Simulation summary

Compound & Space group & System & Method & Remark & Result \\
\hline
Al-terminated CsCl-type NiAl(100) with 7.6 F atoms per nm², deposited at random and annealed & - & 2 structures sampled and averaged, surface repeat unit of 131 Å² & r²SCAN & - & avg. Al-F bond length, deposit–substrate 1.86 angstrom \\
Br_Al defect 4.9 Å beneath the Al/Sc-terminated (111) surface of Al$_{3}$Sc & - & - & RPBE on rescaled rev-vdW-DF2 geometries & the same calculation in rev-vdW-DF2 missed its lab check on pure metals & ΔE for host + HBr(g) → host with Br replacing one Al + ½ H$_{2}$(g) + Al(s) 2.20 eV \\
non-crystalline Al$_{2}$O$_{3}$ carrying 7.2 OH per nm² of surface & - & F atom (bonded to Hf, and to Al of the surface) of intact adsorbed HfF4, surface coverage 0.90 nm⁻² & r2SCAN+rVV10 & one small patch, and a learned potential made the glass; the surface is metastable, as it has a lower form; a bond of the surface opens & F–Hf bond length 2.20 angstrom; bond length between adsorbate F and surface Al 1.81 angstrom; vertical distance above the highest heavy atom of the adsorbate-free surface -0.2 angstrom \\
clean monoclinic HfO$_{2}$($\bar{1}$11) surface & - & O atom (in ClMoO2; bonded to Mo, and to Hf of the surface; O-Mo 1.72 Å, O-surface Hf 2.29 Å) of the adsorbed product of the step MoO2Cl2 → MoO2Cl* + Cl*, surface coverage 0.76 nm⁻² & HSE06 ΔSCF on r2SCAN+rVV10 geometries & not checked against measurements; the product may have lower forms & O 1s XPS chemical shift referenced to the O atom bonded to Mo in the free MoO$_{2}$Cl$_{2}$ molecule -1.39 eV \\
near-interface Si dangling bond with two C and one N back-bonds at nitrided SiO$_{2}$ on 4H-SiC(11$\bar{2}$0) & - & 0.6 Å into the 4H-SiC from interface 2, total charge -1, reaction: Si-H → bare Si + H in a nearby bond & r²SCAN & one path at one site in one model; the bonds that change differ from those named; the same calculation in HSE06 missed its lab check & activation energy of the reverse reaction 0.22 eV \\
a-InGaZnO$_{4}$ cooled at a rate of 3 × 10¹² K/s & - & 17 O atoms (those within 4 Å of the defect) at an O vacancy holding one H (charge -1; as H on metal; the missing O was bonded to 2 In, 1 Ga and 1 Zn; nearest metals In at 1.3 Å, In at 2.1 Å, Ga at 2.3 Å, Zn at 2.7 Å and Ga at 3.4 Å) & r²SCAN & not checked against measurements; a learned potential made the glass; metals trap two of the electrons, and in HSE06 such forms are almost never as stable as charge +1; without the cell's charged background, about 0.2 eV higher per unit of positive charge & mean initial-state ΔE$_{B}$(O 1s) relative to the same atoms with no defect 0.09 eV \\
Cu2O(100) with 5.6 bridging OH per nm² (a model of copper's native oxide) & - & reaction O-[C4H12NSi]* + MoCl5 → O-MoCl4* + [C4H12NSi]Cl at a full inhibitor layer of bis(dimethylamino)dimethylsilane (bound by SiMe2(NMe2)2 + H* → SiC4H12N* + C2H7N; 1.4 per nm²), 1.43 nm² cell & HSE06-D3(BJ)//r2SCAN+rVV10 & not checked against measurements & E$_{TS}$ − E(separated reactants) 0.17 eV \\
Ru grown pseudomorphically on Hf(0001) & - & - & GGA-PBEsol & the same calculation in r2SCAN+rVV10 missed its lab check on wetting & wetting energy per atom for monolayer 1 (relative to unstrained bulk metal, negative if wetting is favorable) 0.16 eV; energy cost per atom of growing monolayer 2 from strain-free bulk metal 1.69 eV; energy cost per atom of growing monolayer 3 from strain-free bulk metal 0.72 eV; first-monolayer wetting energy per unit area relative to the bulk metal (negative = wetting) 0.30 J m⁻²; −E$_{ads}$ per atom for the first monolayer, relative to free atoms (positive = bound) 7.60 eV; E$_{buried}$ − E$_{overlayer}$ per film atom, for the first monolayer under the top substrate layer -0.44 eV \\
amorphous gallium-zinc oxide (1:5 Ga:Zn) & - & Zn atom (neighbours O at 1.92, 1.97 and 2.00 Å; H at 1.67 Å; nearest metal Zn at 2.97 Å; 1.67 Å from the defect) at an O vacancy holding one H (charge +1; as H on metal; the missing O was bonded to 4 Zn; nearest metals Zn at 1.7 Å, Zn at 2.1 Å, Zn at 2.8 Å, Zn at 3.2 Å and Zn at 3.6 Å) & r2SCAN ΔSCF & not checked against measurements; a learned potential made the glass; includes a lasting rearrangement of the glass; without the cell's charged background, about 0.2 eV higher per unit of positive charge & Zn 2p core-level binding energy shift relative to the Zn average in the defect-free film 0.05 eV \\
rutile TiO2 & P42/mnm & vacancy of O, charge +1, spin 1/2, about Cs symmetry, nucleus: O with 3 Ti at 1.87 to 1.99 Å, 1.99 Å from the atom with the most spin & PBEsol on HSE06 geometries & the defect's images may have set the spin's place; its structure isn't quite that of the measured centre & ¹⁷O Fermi contact term 4.73 MHz; uniaxial hyperfine constant b of the oxygen-17 nucleus (A∥ = a + 2b) -2.26 MHz; site spin magnetisation (Voronoi-cell integration) 0.015 electrons \\
exchange reaction RuOF$_{4}$(g) + Al(CH$_{3}$)$_{3}$(g) → RuO(CH$_{3}$)F$_{3}$(g) + Al(CH$_{3}$)$_{2}$F(g) & - & - & r2SCAN-D4//ωB97X-D3(BJ) & not checked against measurements & enthalpy of reaction at 298 K -219.4 kJ mol⁻¹ \\
gas-phase reaction cyclo[C(CCH2)CHCHCHCH] → cyclo[C(CCH)CHCHCHCH] + H & - & - & CCSD(T)//PBE0-D3(BJ) & - & reaction enthalpy at 298 K 343.7 kJ mol⁻¹ \\
clean (110) surface of tungsten & - & surface W atom (bonded to 10 W, and to N of the adsorbate; 0.1 Å above the adsorbate-free surface's top heavy atom) beside intact adsorbed aniline, surface coverage 0.88 nm⁻² & r2SCAN ΔSCF on r2SCAN+rVV10 geometries & its lab check passed, but had no case like this & W 4f7/2 binding energy (referenced to the Fermi level, calibrated to one measured line) 31.34 eV; E$_{B}$(W 4f7/2) − E$_{B}$(substrate W 4f7/2) -0.05 eV; initial-state contribution to the W 4f7/2 core-level shift relative to the substrate peak 0.09 eV; final-state contribution to the W 4f7/2 core-level shift relative to the substrate peak -0.14 eV \\
surface reaction cyclo[C(CH$_{2}$CH$_{3}$)(O)CHCHCHCH](ads) → EtCp(ads) + O(ads) on Ru(10$\bar{1}$5) & - & - & optB88-vdW//rev-vdW-DF2 & the same calculation in rev-vdW-DF2 missed its lab check & reaction barrier measured from the adsorbed reactant 0.14 eV \\
gas-phase reaction P(NMe2)2 → P(NMe2) + NMe2 & - & - & r2SCAN-D4//PBE0-D3(BJ) & not checked against measurements & BDE at 298 K 256.5 kJ mol⁻¹ \\
the gas-phase dissociative ionization e⁻ + Mo(CO)(PMe3) → Mo(PMe3)⁺ + CO + 2 e⁻ & - & - & B2GP-PLYP-D3(BJ)//ωB97X-D3(BJ) & not checked against measurements; spin-contaminated & E$_{th}$ (thermochemical, 0 K) 6.76 eV \\
gas-phase reaction Co(EtCp)2 → Co(EtCp) + EtCp & - & - & a collision-limit estimate on ωB97M(2)//PBE0-D3(BJ) with Lindemann falloff & not checked against measurements; far from the other functionals; a ground state's spin is unsure & log10 of the upper limit to the rate constant in s⁻¹ at 300 °C in 100 Pa of N$_{2}$ -21.2 \\
interstitial H in amorphous In-Zn oxide (In:Zn = 1:3) & - & 153-atom sample no. 3, Fermi level at the conduction band minimum, against ½H2 & DD-PBE0 & a learned potential made the glass; not checked against measurements & E$_{form}$ (q = +1, most stable site) -1.36 eV; minimum E$_{form}$ over sites (q = -1, non-hydride structures omitted at q = -1) 0.62 eV; lowest formation energy over all sites for a hydroxyl next to two trapped electrons at charge -1 0.55 eV \\
gaseous CH2=CHCN & - & name: acrylonitrile & ωB97X-D3(BJ) & - & zero-point energy 1.396 eV; lowest harmonic vibrational frequency 237 cm⁻¹; highest harmonic vibrational frequency 3277 cm⁻¹ \\
reaction Ru(Me-amd)(CO)* → Ru(CO)* + Me-amd* on Ru/Si-terminated CsCl-type RuSi(110) & - & Me-amd: N,N'-dimethylacetamidinate & rev-vdW-DF2 & this method missed its lab check & reaction barrier measured from the adsorbed reactant 0.83 eV \\
polar orthorhombic HfO$_{2}$ (space group 29) with cation-site Ni at 3.12% and compensating O vacancies on 1.56% of the O sublattice & - & zero external stress, single Hf$_{31}$NiO$_{63}$ SQS cell, concerted ferroelectric switching by O migration across the cation layers via Pbcm & GGA-PBEsol & the same calculation in r2SCAN+rVV10 missed its lab check; real films switch at far lower fields & intrinsic coercive field from the maximum slope of the switching path, forward 17.3 MV/cm; E$_{c}$,int from the path's maximum slope, backward direction 17.4 MV/cm \\
surface decomposition of CH$_{3}$OH* to CH$_{2}$OH* + H* on the Al termination of Al$_{3}$Ta(110) & - & - & optB88-vdW//rev-vdW-DF2 & not checked against measurements & ΔE$_{rxn}$ (species adsorbed separately) 0.33 eV \\
clean (110) surface of molybdenum & - & C atom (bonded to 3 H and C) of intact adsorbed EtI, surface coverage 0.89 nm⁻² & RPBE ΔSCF on r2SCAN+rVV10 geometries & its lab check passed, but had no case like this; at best metastable, as a reacted form is lower & C 1s binding energy (referenced to the Fermi level, calibrated to one measured line) 284.67 eV \\
2H-WS2 & P63/mmc & vacancy of S next to a vacancy of W, 2H polytype, at the measured lattice, charge 0, atom: S with 3 W at 2.35 to 2.43 Å, 3.1 Å from the defect & PBEsol ΔSCF on r2SCAN geometries & such values missed their lab check, which had only other elements & S 2p core-level shift relative to the perfect crystal 0.21 eV \\